Crystal; Space group; Theory; V/N [Å³ per atom]
B8 Mn1 V5; C2, no. 5; GGA-PBEsol; 8.2